Within HSE, a neutral Se-on-Ge antisite in tetragonal Ni₃GeSe₄ (space group I4̄2m) (32 atoms per supercell, pure elements as reference) (remark: doubtful: it includes the strain energy of another functional's geometry) is found to have a formation enthalpy of 1.4 eV.